Computed values

crystal; system; theory; min. Re-Re bond distance [Å]; d_max(Re–Re) [Å]
pristine rhenium (0001) substrate; "surface Re atom (bonded to 12 Re; 2.1 Å below the surface's top heavy atom; one of 16 alike)"; r²SCAN+rVV10; 2.62; 2.79